[HSE06 hybrid DFT] Hg2Cd5Te7 [No. 160]: enthalpy of formation = -0.5 eV atom⁻¹
[WC] Ni7Ge2Si2 [No. 156] (remark: doubtful: it includes the strain energy of another functional's geometry): enthalpy of formation = -0.4 eV atom⁻¹